SevenNet-l3i5 (machine-learned potential) run on K6O2Se (space group P-31m) finished: volume = 31.7 A^3/atom
HSE run on Nb6CN2 (space group P-31m) finished: volume = 13.4 A^3/atom